Calculated properties

Compound	Symmetry	Theory	Result
Ba3In2Sb4	C2/c	r2SCAN+rVV10	avg. Bader vol. (Ba) 30.9 Å3; avg. Bader vol. (In) 26.5 Å3; avg. Bader vol. (Sb) 49.1 Å3
hexagonal Ga2S3	P61	r2SCAN meta-GGA	avg. Bader vol. (Ga) 12.5 Å3; avg. Bader vol. (S) 28.3 Å3